{"compound": "RuMnScSi2", "space_group": "No. 119", "method": "MS1", "total magnetic moment per atom [μB/atom]": 0.56}